Simulation summary

Q: What does r2SCAN give for crystalline InGaZnO4 (R3m) at a substitutional Ti doping level of 1.4×10²¹/cm³ (Zn-site fraction 11.1%) (crystal with Ga and Zn in separate layers, periodic array of neutral dopants, at the undoped r2SCAN lattice, no spin-orbit coupling) (remark: not checked against measurements; dopant states pin the Fermi level, so the carrier count is an estimate)?
A: The mean energy of the second-lowest majority-spin Ti d level in the conduction band (above the valence band edge) is 4.03 eV, the bottom of the second-lowest majority-spin Ti d level in the conduction band (above the valence band edge) is 3.97 eV, the top of the second-lowest majority-spin Ti d level in the conduction band (above the valence band edge) is 4.12 eV, the filling of the second-lowest majority-spin Ti d level in the conduction band is 0.0 % and the share on Ti of the second-lowest majority-spin Ti d level in the conduction band is 73 %.